Computed values

Task: estimate the r2SCAN result for Hf4ZnC2S (P-6m2, hexagonal).
Answer: n(Hf 5d) per atom summed over filled states 3.0, DOS-weighted average of E − E_F over occupied Hf 5d states -3.20 eV, n(Zn 3d) per atom summed over filled states 9.9, DOS-weighted average of E − E_F over occupied Zn 3d states -6.77 eV, n(C 2p) per atom summed over filled states 3.4 and DOS-weighted average of E − E_F over occupied C 2p states -3.64 eV